Computed values

r2SCAN gives MnSc2VO6 (R3) a maximum local magnetic moment of 4.01 μB. r2SCAN+rVV10 predicts that tetragonal thallium cadmium chloride (P4/mmm) has an E<sub>f</sub> of -1.33 eV/atom.